Simulation summary

ZrPtGa2 [Pnma], (001) surface, 4.9 Å film
functional: DFT-HSE06
calculated E_gap: 0.00 eV

Y₆PtIn₂ [P6̄2m], hafnium at the yttrium position (14-fold site), 1 in 18
functional: DFT-r2SCAN
energy of substitution: 0.45 eV

Ti4Pt4Ge3Si [R3m], Zr substituting for Ti (site 1 of 4), 1 in 12
functional: r²SCANh
calculated largest energy gap near the Fermi level: 1.663 eV
calculated occupied-unoccupied gap: 1.663 eV

BaRhSbO₆ [P312], platinum at the rhodium position, 1 in 6
functional: DFT-PBEsol
energy of substitution: 0.40 eV

Cd₂Al₈As₇PS₂ [Pm]
functional: r²SCAN0
calculated E_gap: 3.12 eV

Mn3Fe2Co2 [R3m], (11-20) surface, 3.6 Å film
functional: MEAM (force field)
surface energy: 1.92 J/m^2

CrP2 [C2/m], (100) surface, 10.6 Å film
functional: DFT (LDA)
remark: doubtful: it includes the strain energy of another functional's geometry
surface energy: 1.82 J/m^2

Ti₃MoGa₂ (110) surface [P4/mmm], 9.0 Å film
functional: r²SCAN-L
vacuum work function: 4.45 eV

V₂WSi₂ (100) surface [P4/mbm], 19.3 Å film
functional: DFT-r2SCAN
surface energy: 2.51 J/m^2

ZnInF₆ [R3̄]
functional: DFT-r2SCAN
calculated E_gap: 0.00 eV

Fe₄ZnGa (100) surface [C2/m], 10.5 Å film
functional: DFT-PBEsol
vacuum work function: 4.10 eV

EuHg3, (0001) film, about 8 Å thick, with La for the outermost Eu
functional: DFT-HSE06
vacuum work function: 3.73 eV